Calculated properties

At the HSE06 hybrid DFT level, a Ru_In center in amorphous InGaZnO₄ (remark: this method missed its lab check; a learned potential made the glass) shows a standard deviation over sites of the vertical level above valence band (charge +3 to +2) of 0.48 eV, a standard deviation over sites of the vertical level above valence band (charge +2 to +1) of 0.28 eV, a standard deviation over sites of the vertical level above valence band (charge +1 to +2) of 0.18 eV, a standard deviation over sites of the vertical level above valence band (charge 0 to +1) of 0.19 eV and a standard deviation over sites of the vertical level above valence band (charge -1 to 0) of 0.41 eV.